Within ωB97M-V//ωB97X-D3(BJ), gaseous Ti(C5Me5)(OMe) (name: methoxo(pentamethylcyclopentadienyl)titanium) (remark: not checked against measurements; a ground state's spin is unsure; more diffuse functions might bind the anion more) is found to have an adiabatic EA of 0.13 eV and a vertical detachment energy of the anion of 0.11 eV.